Simulation summary

compound & symmetry & system & method & γ_surf [J/m²] \\
\hline
Ti2RuAu & #123 & (110) surface, 10.7 Å film & r²SCAN+SOC & 1.83 \\